Fd-3m HfW2(111) on P63mc BeO(0001)A by r2SCAN+rVV10 (remark: this method failed a lab check: work of separation) => work of separation 3.16 J/m²
hexagonal Zn(0001)/rhombohedral KLaTe2(0001) stack by r2SCAN+rVV10 => smallest cross-interface atomic separation 3.17 Å, dipole-induced potential shift at the interface 1.57 eV